Task: estimate the PBEsol ΔSCF on r2SCAN geometries result for a W atom (bonded to 10 W at 2.58 to 3.17 Å and 1 Hf at 2.92 Å; in the electrode's outer plane) in a stack of monoclinic HfO2(010) between W(110) electrodes (remark: atoms' shifts narrowly missed their lab check; one small model of the interface).
Answer: W 4f7/2 core-electron binding energy (CEBE) from the Fermi level, with one-line calibration to experiment 30.51 eV, XPS binding-energy shift of W 4f referenced to the average line in the electrode's interior -0.59 eV, W 4f BE shift due to initial-state effects, relative to the average BE inside the electrode -0.48 eV and final-state (screening) contribution to the W 4f binding-energy shift, referenced to the electrode-interior average -0.11 eV

Q: What does HSE06 give for F on the Se site (F_Se) in ordered GeSe0.75S0.25 in P-1, triclinic (an ordered alloy, on the 2i site with 3 Ge neighbours at a mean 2.57 Å)?
A: The minimum F–Ge interatomic distance in charge state +1 is 1.83 Å, the magnitude of the F displacement from its lattice site for defect charge +1 is 0.62 Å, the minimum F–Ge interatomic distance in charge state -1 is 1.82 Å and the magnitude of the F displacement from its lattice site for defect charge -1 is 1.04 Å.